The Zn_Si–Ga_Si pair in Si-I (charge 0, spin 1/2, about Cs symmetry, nucleus: Si with 1 Zn at 2.32 Å and 3 Si at 2.33 to 2.36 Å, 4.06 Å from the atom with the most spin) was studied in HSE06 (remark: probably depends on the cell's size; rough, as it's sensitive to the k-mesh; the isotropic part lacks core polarization), where its isotropic part of the ²⁹Si hyperfine tensor equals 14.2 MHz and its anisotropic ²⁹Si hyperfine constant b (A∥ = a + 2b) equals -1.42 MHz.